First-principles data

Formula	Symmetry	Case	Theory	Result
Ca$_{2}$V$_{5}$O$_{14}$	P1	temperature: 300	Boltzmann equation in PET-OMat, on a structure that the potential relaxed and DFT didn't	mean relative phonon linewidth at room temperature (BTE, machine-learning potential) 5.26 %; off-diagonal fraction κ$_{OD}$/κ$_{L}$ at room temperature (phonon Boltzmann transport, MLFF) 39.73 %; fraction of the scattering of heat-carrying phonons arising from four-phonon (4ph) processes at room temperature in a Boltzmann transport calculation with a machine learning interatomic potential (MLIP) 18.7 %; mean free path above which phonons carry half of the heat at room temperature (Boltzmann transport, machine-learned potential) 11.3 nm
BiMnGeO5	Pbam	temperature: 300	Boltzmann equation in PET-OMat, on a structure that the potential relaxed and DFT didn't	mean relative phonon linewidth at room temperature (BTE, machine-learning potential) 11.46 %
NaHgSb	Pbca	temperature: 300	Boltzmann equation in PET-MAD, on a structure that the potential relaxed and DFT didn't	mean relative phonon linewidth at room temperature (BTE, machine-learning potential) 12.10 %
Na2BaI4	Pnma	temperature: 300	Boltzmann equation in PET-MAD, on a structure that the potential relaxed and DFT didn't	mean relative phonon linewidth at room temperature (BTE, machine-learning potential) 8.70 %